DFT results

La$_{2}$Co$_{2}$NiPt in Pmma, orthorhombic, 1 + 1 superlattice by PBEsol => volume 19.3 Å³ per atom